Calculated properties

r2SCAN+rVV10 gives FeSn2C6N6 (P-3, trigonal) (remark: without LO-TO splitting) an ω_max(Γ) of 2187 1/cm.
DFT-r2SCAN gives NaAuF4 (I4/mcm) an Au–F nearest-neighbor distance of 1.94 Å and a Na–F nearest-neighbor distance of 2.42 Å.